DFT-PBE predicts that K2LaLuTe4 (C2/m) has a formation energy of -1.43 eV per atom.

MACE-MPA-0 (machine-learned potential) gives YGa2Al3N6 (Cm) a formation energy of -1.14 eV per atom.

DFT-PBEsol gives VB2 (P63/mmc) a formation energy of -0.69 eV per atom. In the lab, VB2 (P6/mmm) shows a formation enthalpy of -48.7 kcal/mol (298 K).

DFT (LDA) gives Ta2W3C2N3 (Pm) a formation energy of -0.84 eV per atom.

DFT-PBEsol gives Ba3Sc2S6 (I4/mmm) a formation energy of -2.06 eV per atom.

revPBE+D3(BJ) predicts that In3Al3N2As4 (P3m1) has a formation energy of -0.09 eV per atom.

r2SCAN+D3(BJ) gives Cu2InScO4 (P-3m1) a formation energy of -1.96 eV per atom.

PET-MAD-S 1.6 (machine-learned potential) predicts that YSc4N5 (R-3m) has a formation energy of -2.14 eV per atom.

DFT-PBE gives AlTaTe4 (P-6m2) (remark: doubtful: it includes the strain energy of another functional's geometry) a formation energy of -0.17 eV per atom.

DFT-PBE predicts that MgNb2Se6 (P42/mnm) has a formation energy of -0.65 eV per atom.

DFT (LDA) predicts that ZnCo2Se4 (Fd-3m) (remark: doubtful: it includes the strain energy of another functional's geometry) has a formation energy of -0.39 eV per atom.

DFT (r2SCAN) gives TiIn (P4/mmm) a formation energy of -0.25 eV per atom.

DFT (r2SCAN) gives Au2In (P63/mmc) a formation energy of -0.12 eV per atom.

DFT-PBEsol predicts that 3R-CaSi2 (R-3m) (started as R-3m (form 1)) has a formation energy of -0.41 eV per atom. Experiment gives CaSi2 (C12, R-3m) a formation enthalpy of -151 kJ/mol (298 K).

PBE+U predicts that PbBVO5 (P31) has a formation energy of -2.34 eV per atom.

SevenNet-0+D3(BJ) (machine-learned potential) predicts that La4AgGaO8 (C2/m) has a formation energy of -2.78 eV per atom.

DFT-PBE predicts that Y3GaN4 (Pm-3m) (remark: doubtful: it includes the strain energy of another functional's geometry) has a formation energy of -1.15 eV per atom.

DFT-PBEsol predicts that Zn8S5Se3 (P3m1) has a formation energy of -0.75 eV per atom.

DFT (r2SCAN) gives Cu2TeSe (P3m1) (remark: doubtful: it includes the strain energy of another functional's geometry) a formation energy of -0.10 eV per atom.

DFT-PBEsol gives PbHfO3 (P4mm) a formation energy of -2.65 eV per atom.

TPSS gives A15 Nb3Ir (remark: doubtful: it includes the strain energy of another functional's geometry) a formation energy of -0.42 eV per atom.

PET-OMat-S (machine-learned potential) predicts that CuPbBi2 (P4/mmm) has a formation energy of 0.18 eV per atom.

vdW-DF2 predicts that B20 NiSi has a formation energy of -0.08 eV per atom. In the lab, NiSi (Pnma) shows a formation enthalpy of -85.9 kJ/mol.

DFT-PBEsol predicts that TaMnAl10 (P312) has a formation energy of -0.16 eV per atom.

TPSS gives NbW (P21/m) (remark: doubtful: it includes the strain energy of another functional's geometry) a formation energy of -0.02 eV per atom.

PET-MAD-S 1.6 (machine-learned potential) gives a sheet of SnBiSbSe4 a formation energy of -0.35 eV per atom.

DFT-PBE gives MgHg3Ge2Se8 (C2) a formation energy of -0.37 eV per atom.

SevenNet-l3i5 (machine-learned potential) predicts that Na4LiF5 (R-3m) has a formation energy of -2.78 eV per atom.

PET-OMat-S (machine-learned potential) gives TaNbRh6 (P4/mmm) a formation energy of -0.56 eV per atom.

PET-OMat-S (machine-learned potential) predicts that LaPt2Si (R-3m) has a formation energy of -1.03 eV per atom.

optB86b-vdW gives RuPd2NiGe4 (Pm) (remark: doubtful: it includes the strain energy of another functional's geometry) a formation energy of -0.35 eV per atom.

PET-MAD-S 1.6 (machine-learned potential) predicts that Al3AsSb2 (Imm2) has a formation energy of -0.36 eV per atom.